Computed values

Hf in place of one Mo atom 0.1 Å below the Mo/Si-terminated tetragonal MoSi2(110) surface by rev-vdW-DF2 => height h of Hf above the top atoms of the bare surface 0.26 Å, Hf offset from the lattice site 0.36 Å, nearest-neighbor Hf–Si distance 2.71 Å, net charge on hafnium (Bader partitioning) 1.17 e, maximum displacement of the host atoms 0.10 Å
Hf in place of one Al atom 2.9 Å below the Al-terminated NiAl(100) surface by rev-vdW-DF2 => height h of Hf above the top atoms of the bare surface -2.80 Å, Hf offset from the lattice site 0.06 Å, nearest-neighbor Hf–Ni distance 2.57 Å, nearest-neighbor Hf–Al distance 2.92 Å, net charge on hafnium (Bader partitioning) 1.31 e, maximum displacement of the host atoms 0.15 Å